CaHgGe in P6_3mc by PET-MAD-S 1.6 (machine-learned potential) → lowest ω_opt(Γ) (< 0 if imaginary) 57.92 cm-1
Ba3Pd2P4 in C2/m by PET-OMat-S (machine-learned potential) → lowest ω_opt(Γ) (< 0 if imaginary) 73.78 cm-1
Zr6Ge2N in P-31m by HSE → lowest ω_opt(Γ) (< 0 if imaginary) 58.09 cm-1
AlNbO4 (aluminum orthoniobate) in Cmcm by SevenNet-l3i5 (machine-learned potential) → lowest ω_opt(Γ) (< 0 if imaginary) 122.3 cm-1
HfZr2In in P4/mmm by PET-OMat-S (machine-learned potential) → lowest ω_opt(Γ) (< 0 if imaginary) 116.0 cm-1
Y2MnS4 in Fd-3m by GGA-PBEsol → lowest ω_opt(Γ) (< 0 if imaginary) 51.32 cm-1
Ga2AlAsP2 in C2221 by GGA-PBEsol → lowest ω_opt(Γ) (< 0 if imaginary) 84.61 cm-1, mean clamped-ion dielectric constant 10.48, mean long-wavelength refractive index 3.238
Ga5Al2P3Sb4 in R3m by SevenNet-0 (machine-learned potential) → lowest ω_opt(Γ) (< 0 if imaginary) 19.15 cm-1
MgAu4Sb2 in P4_2/mnm by MACE-MPA-0 (machine-learned potential) → lowest ω_opt(Γ) (< 0 if imaginary) -77.09 cm-1
Pb3SSeTe in Imm2 by PET-OMAD-S (machine-learned potential) → lowest ω_opt(Γ) (< 0 if imaginary) -51.57 cm-1
ordered InP0.5As0.5 in P3m1 by GFN1-xTB (tight binding) → lowest ω_opt(Γ) (< 0 if imaginary) 21.35 cm-1
Zr8C4S in P-4m2 by SevenNet-l3i5 (machine-learned potential) → lowest ω_opt(Γ) (< 0 if imaginary) 91.18 cm-1
Ba2BiAsO6 in Fm-3m by r²SCAN → lowest ω_opt(Γ) (< 0 if imaginary) 60.15 cm-1
Mg2SnSe4 in I-42m by GGA-PBEsol → lowest ω_opt(Γ) (< 0 if imaginary) 64.21 cm-1, mean clamped-ion dielectric constant 5.975, mean long-wavelength refractive index 2.444
ordered W0.5Mo0.5S1.5Se0.5, 2D form, uniaxial strain εyy = +1%, y in-plane and ⊥ shortest lattice vector by r²SCAN → lowest ω_opt(Γ) (< 0 if imaginary) 125.8 cm-1
Co4CuIn in F-43m by GGA-PBEsol → lowest ω_opt(Γ) (< 0 if imaginary) 109.9 cm-1